Calculated properties

| formula | symmetry | system | theory | result |
|---|---|---|---|---|
| Bi2Se | P-3m1 | - | r2SCAN+D4 | photon-energy span of the hyperbolic band 0.00 eV; chroma in the L*a*b* color space 6; color coordinate L* 78; a* (redness/greenness) -1; b* value -6; solar absorptance of a flat surface 47 % |
| Na3OI | Pm-3m | - | DFT-r2SCAN | shear modulus 24 GPa; modulus of elasticity 58 GPa |
| ordered AuTe0.5S0.5 | Cm | - | DFT-HSE06 | calculated band gap E_g 0.4 eV |
| Cu2ZnSiS4 | Pc | - | DD-r2SCANH with spin-orbit coupling | offset of the lowest direct gap above the band gap computed with DD-r²SCANH 0.00 eV |
| PbSc3N2 | P63/mmc | - | DFT-r2SCAN | volume 15 A^3/atom |
| In2BiSb | I-42d | - | Meep, on r2SCAN+rVV10 | contrast of the reticle's dense line/space pattern 92.9 %; best focus (BF) difference between two pitches on the photomask 16.4 nm |
| AcAlO3 | Pm-3m | start: r²SCAN | G₀W₀@r2SCAN | minimum direct gap from r²SCAN-based G₀W₀ 6.24 eV; direct QP gap minus fundamental QP gap (G_0W_0 from r2SCAN) 0.00 eV |
| Ti2MoPd | P4/mmm | - | DFT-r2SCAN | shear modulus 49 GPa; modulus of elasticity 135 GPa |
| Be2PbSiP4 | I-4 | - | DFT-r2SCAN | crystallographic density D_x 4.19 g/cc; signed distance to the hull of all other phases (positive above) 125 meV per atom; energy of cohesion 3.83 eV/atom |
| 1T-ZrTe2 | P-3m1 | - | Meep, on r2SCAN+D4 | wire grid polarizer contrast ratio at 193 nm 20.9 dB; pass-axis transmittance of the wire grid at 193 nm 28 % |
| HgCd2S3 | Cmc21 | (0 1 0) slab | DFT-r2SCAN | specific surface energy 0.3 J m-2 |
| Mg2Ta2O7 | C2/m | (0 1 0) slab | DFT-r2SCAN | ionisation energy 7.4 eV |